the gas-phase dissociative ionization e⁻ + GeHMeCl → GeHCl⁺ + CH3 + 2 e⁻ | CCSD(T)//ωB97X-D3(BJ) (remark: not checked against measurements) | thermochemical threshold at 0 K 11.18 eV
the gas-phase ion-pair formation e⁻ + ScCl3(PH3) → ScCl2(PH3)⁺ + Cl⁻ + e⁻ | PBE0-D3(BJ)//ωB97X-D3(BJ) (remark: not checked against measurements) | thermochemical threshold at 0 K 7.94 eV
dissociative electron ionisation of an isolated CI$_{2}$ molecule into CI⁺, atomic iodine and 2 outgoing electrons | ωB97M-V//ωB97X-D3(BJ) | thermochemical threshold at 0 K 10.54 eV
gas-phase dissociative electron attachment e⁻ + SnH3Et → SnH2Et⁻ + H | B2GP-PLYP-D3(BJ)//ωB97X-D3(BJ) (remark: not checked against measurements) | thermochemical threshold at 0 K 1.43 eV
gas-phase ion-pair formation e⁻ + YCl2(OEt) → YCl2⁻ + OEt⁺ (rearranged) + e⁻ | r2SCAN-D4//ωB97X-D3(BJ) (remark: not checked against measurements) | thermochemical threshold at 0 K 10.09 eV
the gas-phase dissociative electron attachment e⁻ + AuF → Au⁻ + F | CCSD(T)//ωB97X-D3(BJ) (remark: not checked against measurements) | thermochemical threshold at 0 K 0.71 eV
fragmentation of a free ZrBr molecule into atomic zirconium and the Br⁻ anion upon electron capture | r2SCAN-D4//ωB97X-D3(BJ) (remark: not checked against measurements; a ground state's spin is unsure; an atom's spin-orbit lowering may be too small) | thermochemical threshold at 0 K 1.14 eV
gas-phase dissociative electron attachment e⁻ + Zn(CH2Ph)Cl → ZnCl + CH2Ph⁻ | B2GP-PLYP-D3(BJ)//ωB97X-D3(BJ) (remark: not checked against measurements) | thermochemical threshold at 0 K 1.78 eV
Cl atom elimination from WCl$_{4}$Br upon gas-phase electron capture to leave the WCl$_{3}$Br⁻ anion | PBE0-D3(BJ)//ωB97X-D3(BJ) (remark: not checked against measurements) | thermochemical threshold at 0 K 0.61 eV
gas-phase dissociative electron attachment e⁻ + SnH2(NHMe2) → SnH2⁻ + HNMe2 | B2GP-PLYP-D3(BJ)//ωB97X-D3(BJ) (remark: not checked against measurements) | thermochemical threshold at 0 K -0.03 eV
the gas-phase dissociative ionization e⁻ + TeH(OEt) → TeH + OEt⁺ (rearranged) + 2 e⁻ | PBE0-D3(BJ)//ωB97X-D3(BJ) (remark: not checked against measurements) | thermochemical threshold at 0 K 8.27 eV
gas-phase ion-pair formation e⁻ + (SiMe2OMe)2O → CH3OSi(CH3)OSi(CH3)2OCH3⁺ (rearranged) + CH3⁻ + e⁻, parent molecule: 1,3-dimethoxytetramethyldisiloxane | r2SCAN-D4//ωB97X-D3(BJ) (remark: not checked against measurements) | thermochemical threshold at 0 K 8.75 eV
gas-phase dissociative electron attachment e⁻ + MgH(OEt) → Mg(OEt) + H⁻ | ωB97M-V//ωB97X-D3(BJ) (remark: not checked against measurements) | thermochemical threshold at 0 K 2.33 eV
gas-phase dissociative electron attachment e⁻ + Hf(iPr)Cl3 → HfCl3 + iPr⁻ | PBE0-D3(BJ)//ωB97X-D3(BJ) (remark: not checked against measurements) | thermochemical threshold at 0 K 3.34 eV
gas-phase dissociative electron attachment e⁻ + Ru(allyl)I → RuI + allyl⁻ | ωB97M-V//ωB97X-D3(BJ) (remark: not checked against measurements) | thermochemical threshold at 0 K 2.45 eV
gas-phase negative ion formation via e⁻ + MoOF → MoF + O⁻ | ωB97M-V//ωB97X-D3(BJ) (remark: not checked against measurements; unsure, as CCSD(T) disagrees) | thermochemical threshold at 0 K 4.85 eV
gas-phase ion-pair formation e⁻ + Mo(allyl)(CO) → Mo(CO)⁺ + allyl⁻ + e⁻ | r2SCAN-D4//ωB97X-D3(BJ) (remark: not checked against measurements; a ground state's spin is unsure) | thermochemical threshold at 0 K 9.09 eV
dissociative electron ionisation of an isolated NbO$_{2}$F molecule into NbO$_{2}$⁺, atomic fluorine and 2 outgoing electrons | r2SCAN-D4//ωB97X-D3(BJ) (remark: not checked against measurements) | thermochemical threshold at 0 K 13.97 eV
gas-phase ion-pair formation e⁻ + Fe(C2Me2)(CO)3 → Fe(C2Me2)(CO)2⁻ + CO⁺ + e⁻, C2Me2: 2-butyne | ωB97M-V//ωB97X-D3(BJ) (remark: not checked against measurements; the double hybrid and the other functionals disagree; spin-contaminated) | thermochemical threshold at 0 K 13.97 eV
the gas-phase ion-pair formation e⁻ + AsH2(OiPr) → AsH(OiPr)⁺ + H⁻ + e⁻ | B2GP-PLYP-D3(BJ)//ωB97X-D3(BJ) (remark: not checked against measurements) | thermochemical threshold at 0 K 9.95 eV
gas-phase dissociative ionization e⁻ + RhMe(CO) → Rh(CO) + CH3⁺ + 2 e⁻ | PBE0-D3(BJ)//ωB97X-D3(BJ) (remark: not checked against measurements) | thermochemical threshold at 0 K 12.26 eV
gas-phase dissociative ionization e⁻ + ScH(OMe)2 → ScH(OMe)⁺ + OCH3 + 2 e⁻ | r2SCAN-D4//ωB97X-D3(BJ) (remark: not checked against measurements) | thermochemical threshold at 0 K 10.87 eV
N atom elimination from ICN upon gas-phase electron capture to leave the CI⁻ anion, parent molecule: cyanogen iodide | PBE0-D3(BJ)//ωB97X-D3(BJ) (remark: not checked against measurements) | thermochemical threshold at 0 K 6.42 eV
the gas-phase dissociative electron attachment e⁻ + NiOCl → NiO⁻ + Cl | B2GP-PLYP-D3(BJ)//ωB97X-D3(BJ) (remark: not checked against measurements; a ground state's spin is unsure) | thermochemical threshold at 0 K 1.80 eV